DFT results

DFT (PBEsol) gives orthorhombic AuCa2Pt in Amm2 (uniaxially strained by +1.2% along [100]) an atomic volume of 23.3 Å³/atom. DFT (PBEsol) gives Hf5WCo4 in P4/mmm an electronic density of states near the Fermi level (within about 0.2 eV) of 0.902 states/eV per atom, a spin polarization near the Fermi level of 0.28 % and a maximum atom-resolved spin moment of 0.643 μB. MN15 predicts that triclinic C12H14Cl4N4O2Pt in P-1 (under 1.5 GPa pressure) has a calculated lowest direct bandgap of 4.774 eV. DFT-LDA predicts that monoclinic IrMnO4 in C2/m has a calculated band gap Eg of 0.00 eV. hybrid DFT (HSE06) gives Ta3NbO10 in Cm (+1.6% biaxial strain in the (001) plane, other dimensions held) a calculated band gap Eg of 3.22 eV. HSE12s predicts that Ni3Sn-type InNi3 (under 8 GPa pressure) has a net magnetization of 0.54 μ_B/atom. DFT (r2SCAN) gives monoclinic Pb3S2Te in C2/m (C2/m-ordered) (remark: doubtful) a mh* (harmonic average over directions) of 0.146 mₑ. DFT (PBEsol) gives tetragonal CoNiPb2Zr2 in P-4m2 an atomic volume of 19.5 Å³/atom. MACE-MPA-0+D3(BJ) (machine-learned potential) gives C2H6Cl5SeTa in Cmc21 an atomic volume of 17.9 Å³/atom. r²SCAN+D3(BJ) predicts that trigonal Hf2PtS4Te2 in P3m1 has an atomic volume of 23.7 Å³/atom. GW (G0W0 from HSE06) predicts that C12H24N2Te2 in P-1 has a calculated lowest direct bandgap of 3.324 eV. PBEsol+SOC gives hexagonal CoLa in P6_3/mmc ((0001) plane strained biaxially by +0.5%) an electronic density of states near the Fermi level (within about 0.2 eV) of 0.697 states/eV per atom, a maximum atom-resolved spin moment of 0.701 μB and a largest magnitude of the atomic orbital moment μL of 0.027 μB. DFT-LDA predicts that TiRu6Al in Pmm2 has an electronic density of states near the Fermi level (within about 0.2 eV) of 0.960 states/eV per atom. DFT (PBEsol) predicts that orthorhombic AgCl5Na4 in Immm has a formation energy from the elements of -1.56 eV/atom. r²SCAN+D3(BJ) gives Ba2AuCuAs2 in P-6m2 (at 8 GPa) a calculated band gap Eg of 0.00 eV. rVV10 predicts that MnBr2 in C2/m has a mh* (harmonic average over directions) of 0.965 mₑ and a maximum atom-resolved spin moment of 4.487 μB. When MnBr2 (CdI2 type, P-3m1) is measured, the ordered moment is 5 μB (for Mn). B1WC predicts that tetragonal HgPbSe2 in I-42d has a calculated lowest direct bandgap of 2.091 eV. DFT (r2SCAN) predicts that Cs2PbF6 in Fm-3m (remark: without LO-TO splitting) has a maximum zone-center phonon frequency (no LO-TO splitting) of 505 cm^-1. r²SCAN+D3(BJ) predicts that orthorhombic AlBiGaN in Pmn2_1 ((010) plane strained biaxially by +3.6%) has an atomic volume of 20.7 Å³/atom. hybrid DFT (HSE06) gives Si2CP4 in Aea2 (+1.8% shear strain between [010] and [100]) an average nearest-neighbor distance of 1.988 angstrom, a minimum distance from C to its nearest neighbors of 1.626 angstrom and a longest C–X distance (X = first-shell neighbor) of 1.627 angstrom. LAK gives tetragonal SSeSn in P4/mbm an electronic density of states near the Fermi level (within about 0.4 eV) of 0.053 states/eV per atom. DFT (r2SCAN) gives orthorhombic Co2Pd3 in Cmmm an electronic density of states near the Fermi level (within about 0.2 eV) of 0.720 states/eV per atom, a spin polarization near the Fermi level of -66.96 % and a maximum atom-resolved spin moment of 2.211 μB. DFT (PBEsol) predicts that LiMgPtPb in F-43m has a unit-cell parameter a of 6.566 angstrom, a crystallographic density Dx of 10.17 g/cc and an average nearest-neighbor distance of 2.843 angstrom. rev-vdW-DF2 predicts that GeSn2Zn3O6 in P4mm has a calculated lowest direct bandgap of 2.065 eV. PET-MAD-S 1.6 (machine-learned potential) predicts that ZrNbO4 in R-3m has an atomic volume of 10.6 Å³/atom. hybrid DFT (HSE06) predicts that orthorhombic AsHgSbSr2 in Cmc2_1 has a unit-cell parameter a of 4.608 angstrom, a cell length b of 16.99 angstrom, a unit-cell parameter c of 7.996 angstrom, a crystallographic density Dx of 6.075 g/cc, an average nearest-neighbor distance of 2.938 angstrom and a minimum distance from Hg to its nearest neighbors of 2.757 angstrom. HSE06+D3 gives trigonal Bi4Sb2Se3 in P-3m1 a calculated band gap Eg of 0.72 eV. r²SCAN+rVV10 predicts that hexagonal germanium selenide in P6_3/mmc has a calculated band gap Eg of 0.00 eV. In experiments on GeSe (orthorhombic distorted rocksalt, Pnma), the band gap is 1.1 eV. rev-vdW-DF2 predicts that orthorhombic CSe in Pnma has an atomic volume of 25.7 Å³/atom. DFT (r2SCAN) predicts that Cs2CeCl6 in Fm-3m has a bulk modulus K of 11 GPa. DFT (r2SCAN) gives trigonal InLa2Pd6 in P-3m1 a Voigt–Reuss–Hill shear modulus of 31.35 GPa, a polycrystalline Young's modulus (Hill) of 85.45 GPa, an elastic tensor component C11 of 171.8 GPa, an elastic tensor component C12 of 78.88 GPa, an elastic tensor component C13 of 79.12 GPa and an elastic tensor component C33 of 127.6 GPa. PET-OMat-S (machine-learned potential) predicts that NiCr2S4 in Fd-3m has an atomic volume of 16.3 Å³/atom.